[r2SCAN+rVV10] pristine Mo(110), reaction [C5H4N]* + Hf(NMe2)4 → NMe2* + [C5H4N]Hf(NMe2)3* (Hf(NMe2)4 = tetrakis(dimethylamido)hafnium) at a full inhibitor layer of pyridine (bound by pyridine → C5H4N* + ½ H2; 4.6 per nm²), 1.54 nm² periodic slab model (remark: not checked against measurements; a structure isn't fully relaxed; from a constrained structure, not a true saddle): apparent barrier (transition state vs. separated reactants) = 2.84 eV, barrier height measured from the adsorbed state = 3.54 eV
[a mean-field microkinetic model on RPBE//rev-vdW-DF2 (worse than guessing on published processes)] thermal ALD of TiSi2 on Si-terminated C54-TiSi2(111) from Ti(N(CH3)2)2Cl2, then SiH2Cl2, doses: 10 Pa for 2 s then 100 Pa for 10 s, with 5 s purges (remark: this model missed its lab check; growth from the precursor alone may be false; the model has no sink for the precursor's carbon, so any that stays limits growth; some by-products' volatility is assumed; saturation is unsure, as dense layers rebuild the surface; no growth of TiSi2; that may be false, as this functional puts deposition too far uphill): net Si GPC at 100 °C = 0.00 atoms/nm², net Ti GPC at 100 °C = 0.00 atoms/nm², net Si GPC at 300 °C = 0.00 atoms/nm², net Ti GPC at 300 °C = 0.00 atoms/nm², net Si GPC at 400 °C = 0.00 atoms/nm², net Ti GPC at 400 °C = 0.00 atoms/nm²
[PBEsol on HSE06 geometries] monoclinic ZrO2 [P21/c], Fe on Zr's site, charge +1, spin 5/2, about C1 symmetry, nucleus: O with 1 Fe at 1.97 Å and 3 Zr at 2.21 to 2.36 Å, 1.97 Å from the atom with the most spin (remark: not a gapped ground state in this method): ¹⁷O isotropic hyperfine coupling constant = -2.33 MHz, A_dip(¹⁷O) (A∥ = A_iso + 2A_dip) = 1.14 MHz, quadrupolar coupling constant χ of oxygen-17 = -3.32 MHz, ∫(ρ↑ − ρ↓) dV over the atom's Voronoi cell = 0.050 electrons
[r2SCAN+rVV10//rev-vdW-DF2] AlBrCl2* on Al-terminated Al3Ta(110) (remark: the same calculation in rev-vdW-DF2 missed its lab check): adsorption energy E_ads (negative = bound) = -2.48 eV, energy of formation from Al(s), HBr(g), HCl(g) and H2(g) = -5.61 eV
[r2SCAN meta-GGA] Ge (germanium) [Fd-3m], B_Ge at the 30° Shockley partial, Burgers vector 1/6⟨112⟩, line along ⟨110⟩, glide plane (111), core structure: glide set, with its core atoms paired along the line, one defect per 16.1 Å of line: d_NN(B), bulk, q = -1 = 2.15 Å, Löwdin charge of B in the bulk, charge state -1 = -0.58 e
[r2SCAN meta-GGA] GaN [P63mc], ordered alloy with Al on 1 of 6 Ga sites, wurtzite structure, neutral Ga5AlN6 cell of symmetry P31m, in tension along [0001], other stresses relaxed: transverse strain ε_[2-1-10] under an applied tensile strain of 13.6% = -1.3 %, transverse strain ε_[2-1-10] under an applied tensile strain of 15% = -1.2 %, transverse strain ε_[2-1-10] under an applied tensile strain of 17.5% = -0.8 %
[r2SCAN+rVV10] a-SiO2 with 4.1 OH/nm², reaction O-H* + SiH3(NEt2) → O-SiH3* + HNEt2 (first ligand exchange), 1.45 nm² simulation cell (remark: this method missed its lab check on barriers; one patch of a glass that a learned potential made): activation barrier from an intermediate = 0.22 eV, apparent activation energy (TS relative to the separated reactants) = -0.90 eV, reverse activation energy from the adsorbed products = 0.34 eV, energetic span δE, max(E_j − E_i) with state j after state i, desorption included = 0.56 eV
[HSE06 on r2SCAN geometries] amorphous InGaZnO4, O atom (neighbours Ga at 1.87 Å (which has 4 O), Ga at 1.87 Å (4 O), In at 2.13 Å (4 O); 2.81 Å from the defect) at an O vacancy holding one H (charge +1; as H on metal; the missing O was bonded to 3 In and 1 Ga; nearest metals In at 2.2 Å, Ga at 2.3 Å, In at 2.3 Å, In at 2.7 Å and Ga at 3.6 Å) (remark: such values missed their lab check; a learned potential made the glass): ¹⁷O quadrupole coupling constant (C_Q) = 7.10 MHz, quadrupolar asymmetry parameter η_Q = 0.26
[LAK with a full core hole on r2SCAN geometries] amorphous In-Ga-Zn oxide (In:Ga:Zn = 3:1:1), O atom (neighbours Zn at 1.93 Å (which has 4 O), Zn at 1.94 Å (4 O), Zn at 1.96 Å (4 O), In at 2.09 Å (5 O); 2.98 Å from the defect) at an O vacancy (charge +2; the missing O was bonded to 2 In and 2 Zn; nearest metals Zn at 2.2 Å, Zn at 2.7 Å, In at 2.9 Å, Ga at 3.1 Å and Ga at 3.1 Å), 1 eV broadening, energy scale calibrated to ZnO's measured peak (remark: not checked against measurements; a learned potential made the glass): oxygen K-edge photoabsorption cross section at peak 1 of 3 = 0.62 Mb, cross section at the 2nd of 3 maxima in the O K-edge NEXAFS = 1.19 Mb, O K-edge XANES peak cross-section (peak 3 of 3) = 0.52 Mb
[DD-r2SCAN] elemental silicon-I, Re_Si, lowest-energy structure taken separately for each charge: relaxation volume ΔV_rel of the -1 charge state, Fermi energy at the valence band edge = 0.6 Å^3, trace of the relaxation volume tensor for q = -1, E_F at the CBM = 3.3 Å^3, change in formation energy per unit tensile biaxial strain in the (001) plane for charge state -1 with the Fermi level at the valence band maximum = -5 meV/%, strain sensitivity of the charged-state formation energy at the VBM, q = -1, uniaxial tensile stress along [110], signed per unit tensile strain = -2 meV/%
[transition-state theory on optB88-vdW//r2SCAN+rVV10] pristine W(110), reaction [C4H10O3P]H* + HfCp(NMe2)3 → [C4H10O3P]Hf(C5H5)(NMe2)2* + HNMe2 (HfCp(NMe2)3 = (cyclopentadienyl)tris(dimethylamido)hafnium) at a full inhibitor layer of butylphosphonic acid (bound by BuPO3H2 → PC4H10O3* + ½ H2; 5.4 per nm²), less one molecule per cell,, cell footprint 1.48 nm², gas pressure set to 10 Pa (remark: not checked against measurements; a higher saddle may lie on the way; a product has no bond to the surface, and might desorb; an unconfirmed saddle; the reference layer relaxed to a lower form; with estimated vibrations): decadic logarithm of the reverse reaction rate constant, k in s⁻¹, at 250 °C = 6.7
[PBEsol on HSE06 geometries] Si2N2O (disilicon dinitride oxide) [Cmc2_1], V_N, charge -2, spin 1/2, about C1 symmetry, nucleus: Si with 1 O at 1.72 Å, 2 N at 1.88 to 1.98 Å and 2 Si at 2.36 to 2.37 Å, with the most spin (remark: the isotropic part lacks core polarization): Si-29 contact hyperfine constant = -395 MHz, anisotropic part b of the silicon-29 hyperfine interaction (where A∥ = a + 2b) = -20.8 MHz
[transition-state theory on optB88-vdW//r2SCAN+rVV10 (no better than guessing on published processes)] bare NiSi(010), in the setting Pnma, whose b is the shortest axis versus amorphous SiO2 with 4.1 OH per nm², initial uptake of RuO4 with no inhibitor, p_precursor = 10 Pa (remark: r2SCAN+rVV10 missed its lab check on sticking probabilities; first steps on ideal surfaces, not a film's selectivity; one patch of a glass that a learned potential made; the limits are for a further step that takes 1 s or no time; the slab has a lower form; this approach missed its lab check on selectivity; uptake on NiSi(010) may be too high): lower limit of the base-10 logarithm of the rate of uptake on NiSi(010) relative to that on SiO2 at 150 °C = 10.1, lower limit of the base-10 logarithm of the rate of uptake on NiSi(010) relative to that on SiO2 at 250 °C = 9.0, lower limit of the base-10 logarithm of the rate of uptake on NiSi(010) relative to that on SiO2 at 350 °C = 8.2, upper limit of lg(R_NiSi(010)/R_SiO2) at T = 150 °C = 22.2, upper limit of lg(R_NiSi(010)/R_SiO2) at T = 250 °C = 21.1, upper limit of lg(R_NiSi(010)/R_SiO2) at T = 350 °C = 20.3
[r2SCAN+rVV10] one Ti atom on free-standing monolayer h-BN with a four-atom hole (one N and its three neighbours) whose 6 rim atoms each carry one H, where it lands: QTAIM charge of Ti = 0.37 e, Hirshfeld moment on Ti = 3.20 μ_B, total spin moment M_tot = 4 μ_B, closest Ti–N distance = 2.42 Å, closest Ti–B distance = 2.46 Å
[r2SCAN-D4//PBE0-D3(BJ)] gas-phase reaction ZrMe2 → ZrMe + Me (remark: not checked against measurements; a ground state's spin is unsure): bond dissociation enthalpy at 298 K = 285.3 kJ mol⁻¹
[ωB97M-V//ωB97X-D3(BJ)] gas-phase oxidative addition WCp2 + H2O → WHCp2(OH): Eckart tunneling correction factor for the highest transition state on the singlet pathway at 100 °C = 3.4, Eckart tunneling correction factor for the highest transition state on the singlet pathway at 200 °C = 2.1, Eckart tunneling correction factor for the highest transition state on the singlet pathway at 300 °C = 1.6, Eckart tunneling correction factor for the highest transition state on the singlet pathway at 400 °C = 1.4
[ωB97M-V/SMD//B3LYP-D4 with no outer waters] [Ni(C2H2N3)(H2O)5]⁺(aq), octahedral, triplet, ligand bound by 1 ring N; ligand, in any protonation state: 1,2,3-triazole: Ni–N(ring) Wiberg bond index = 0.26, lowest Ni–H2O bond order (Wiberg) = 0.15, WBI_max(Ni–OH₂) = 0.16
[LDA on r2SCAN+rVV10 geometries] MFM capacitor at V = 0 (film: Pca21 Hf0.5Zr0.5O2 (001), both electrodes: W (110)), 8 cation planes thick, ordered alloy, bcc W strained to fit the film, abrupt single-domain model, polarization counted from cubic fluorite, with W in place of all the outermost cations and 1 O added for each outermost cation at its top interface, polarized toward the top interface (remark: not checked against measurements): E_⊥ in the film (normal to the film plane, negative if opposing P) = -0.9 MV/cm
[scalar-relativistic LDA] an isolated pair of neutral B and Te atoms, lowest electronic state found, head-on collision, by centre-of-mass energy (remark: not checked against measurements): internuclear separation at closest approach for E = 1 eV = 1.470 Å, internuclear separation at closest approach for E = 3 eV = 1.421 Å, internuclear separation at closest approach for E = 10 eV = 1.300 Å, internuclear separation at closest approach for E = 30 eV = 1.113 Å, internuclear separation at closest approach for E = 100 eV = 0.845 Å, internuclear separation at closest approach for E = 300 eV = 0.620 Å
[CCSD(T)//ωB97X-D3(BJ)] abstraction reaction Al(CH3)3 + H → Al(CH2)(CH3)2 + H2 in the gas phase (remark: the same calculation in ωB97M-V missed its lab check on activation energies): H(TS) − H(separated reactants) at 298 K on the doublet (S = 1/2) surface = 28.2 kJ mol⁻¹
[r2SCAN with HSE06 band edges] ferroelectric lithium metatantalate, H_O, optimal growth conditions for doping, H at -0.71 eV and O at -4.41 eV on a chemical-potential scale where the pure elements are 0 (remark: not checked against measurements): E_f(q = +1, E_F = E_VBM) = -2.91 eV, ΔH_f (E_F = E_VBM + E_g/2) = -0.19 eV
[transition-state theory on r2SCAN+rVV10] bare Ru(0001), reaction [C2H3O2]* + Ta(NMe2)5 → NMe2* + [C2H3O2]Ta(NMe2)4* (Ta(NMe2)5 = pentakis(dimethylamido)tantalum) at a full inhibitor layer of acetic acid (bound by AcOH → C2H3O2* + ½ H2; 7.6 per nm²), less one molecule per cell,, 1.57 nm² cell, gas at 10 Pa (remark: not checked against measurements; from a constrained structure, not a true saddle; the final products' energy is unknown; with estimated vibrations): log10 of the net turnover frequency in s⁻¹ at 150 °C, neglecting competing reactions = -36.4, log10 of the net turnover frequency in s⁻¹ at 250 °C, neglecting competing reactions = -30.8, log10 of the net turnover frequency in s⁻¹ at 350 °C, neglecting competing reactions = -26.9
[r2SCAN + T-matrix] 3C-gallium monophosphide, H_i, defect charge of +1 (remark: not checked against measurements; the defect's scattering is probably a little low; a weak resonance can come from the cell's size; rough, as an atom is too loosely held to be harmonic): ν_res for phonon scattering = 1.9 THz
[r2SCAN meta-GGA] wz-AlN with La on 16.7% of all cation sites, added plane by plane to adjacent (0001) layers, fully relaxed Al40La8N48 supercell (remark: the same calculation in r2SCAN+rVV10 missed its lab check): ε_∞,⊥ = 5.51, ε_∞,∥ = 5.14
[r2SCAN+rVV10] layered hexagonal (held flat) Ga0.75Sc0.25N with compensating vacancies on 2.08% of the cation sites and compensating vacancies on 2.08% of the N sites, stress-free, Ga35Sc12N47 SQS supercell, one configuration: ECN(Ga) = 3.9, average bond length of Ga = 1.978 Å, ECN(Sc) = 4.4, average bond length of Sc = 2.105 Å, ECN(N) = 3.9, average bond length of N = 2.006 Å
[optB88-vdW//rev-vdW-DF2] adsorbed HCl on Ni/Si-terminated NiSi(111) (remark: the same calculation in rev-vdW-DF2 missed its lab check): adsorption energy E_ads (negative = bound) = -0.31 eV
[LAK] La in place of Al in the a-Al2O3 stack between Mo(110) electrodes, with an added 6.2 O/nm², interface 1, 2.4 Å from the electrode's outermost plane, site with 5 O neighbours, 8.9×10¹³ per cm² (remark: one site in one model): defect-induced gain in Bader electrons of the electrode = 0.02, net Bader charge of the La atom = 2.01 e
[r2SCAN ΔSCF on r2SCAN+rVV10 geometries] hydroxylated anatase TiO2(001), with 4.7 terminal OH per nm², N atom (in C8H25HfN4; bonded to 2 C and Hf; one of 2 alike) of reacted Hf(NMe2)4 (turned into C8H25HfN4 (with H from the slab, on O and Ti)), coverage 0.78 per nm² (remark: not checked against measurements; the real surface's full reconstruction is left out; other products may be lower): ΔE_B(N 1s) vs. N bonded to 2 C and 1 Hf in Hf(NMe2)4(g) = 0.01 eV, N 1s BE shift due to initial-state effects, relative to N with bonds to 2 C and Hf in Hf(NMe2)4 vapor = 1.05 eV, N 1s BE shift, final-state part (ref. N bonded to 2 C and Hf in TDMAH gas) = -1.04 eV
[r2SCAN meta-GGA] isolated Al atom dissolved interstitially in an amorphous Si-rich SiN:H dielectric (H atomic fraction 13%), total cell charge +1, mean over cells of the lowest-energy site (remark: this method missed its lab check; the glass is a bond-switching model): shortest Al–X distance (X = any atom) = 1.57 Å
[r2SCAN+rVV10] monoclinic (P21/c) Hf0.5Zr0.5O2 with Ti on 6.25% of the cation sites, clamped to the polar phase's (001) plane at -2% biaxial strain, in its own lowest orientation, one quasi-random Hf15Zr15Ti2O64 cell (remark: not checked against measurements): energy relative to the polar o-phase (Pca2_1) film = -35.7 meV per formula unit
[r2SCAN+rVV10] W on Se's site in free-standing monolayer 2H-WSe2 (remark: such values missed their lab check): transition level ε(+2/+1) measured from the VBM = -0.53 eV, transition level ε(+2/+1) measured down from the CBM = 2.23 eV, ε(+2/+1) vs. vacuum = -5.87 eV, transition level ε(+1/0) measured from the VBM = 0.53 eV, transition level ε(+1/0) measured down from the CBM = 1.17 eV, ε(+1/0) vs. vacuum = -4.81 eV
[transition-state theory on r2SCAN+rVV10] amorphous SiBCN containing 8 atomic percent hydrogen (modeled as Si28B24N54C8H10), reaction Si-N + NH3 → Si-NH2 + H-N of one molecule with one Si-N bond, bond selected as typical, Si–N distance 1.75 Å, first shell of 4 N for the attacked Si and 3 Si for the leaving N, Si–N–Si angles involving the bond 99°, 125° (remark: not checked against measurements; the glass is a bond-switching model; this glass's gap and easiest reactions may be those of defects; the attacked bond doesn't fully break; no tunnelling or back reaction): decadic logarithm of the rate coefficient in s⁻¹ for a molecule in the site neighbouring the bond at 400 °C = -24.7, lg r at 400 °C (reaction frequency r per bond in s⁻¹, gas uptake equilibrated at 1 bar) = -25.9, decadic logarithm of the rate coefficient in s⁻¹ for a molecule in the site neighbouring the bond at 900 °C = -9.9, lg r at 900 °C (reaction frequency r per bond in s⁻¹, gas uptake equilibrated at 1 bar) = -12.7